Formula, Theory, Separation in the product of the hydrogen and nitrogen atoms whose bond was cleaved [Å], "H-N Mayer BO (cleaved bond, product)", Mo-N distance in the product (new bond) [Å], Mayer bond order (MBO) of the newly formed Mo–N bond in the product, H-O distance in the product (new bond) [Å], Mayer bond order (MBO) of the newly formed H–O bond in the product
gas-phase addition reaction of MoO2Cl2 with N2H4 giving MoO(NH2NH)(OH)Cl2, ωB97X-D3(BJ), 3.30, 0.00, 1.97, 1.55, 0.97, 0.94